{"formula": "WC-type MoN", "sg": "P-6m2", "xc": "DFT (r2SCAN)", "remark": "without LO-TO splitting", "top optical phonon [cm-1]": 502}